{"compound": "K5H4F", "space_group": "Immm", "system": "(100) surface, 5.9 Å film", "method": "r2SCAN+rVV10", "ionisation energy [eV]": 3.6}
{"compound": "CaRbCO3F", "space_group": "P-6m2, no. 187", "system": "(11-20) slab, 5.1 Å thick layer", "method": "hybrid DFT (HSE06)", "ionisation energy [eV]": 6.6}
{"compound": "ordered Hg0.5Zn0.5O", "space_group": "I-42d, no. 122", "system": "(110) slab, 7.0 Å thick layer", "method": "hybrid DFT (HSE06)", "ionisation energy [eV]": 7.0}
{"compound": "Li2TlAsS4", "space_group": "I-42m", "system": "(100) surface, 13.2 Å film", "method": "HSE12+SOC", "ionisation energy [eV]": 6.7}